First-principles data

LaPtAs (P6_3/mmc), V_La⁰ defect, 24-atom cell, from the pure elements; optB88-vdW (remark: doubtful: it includes the strain energy of another functional's geometry); defect formation enthalpy ΔH_f 4.61 eV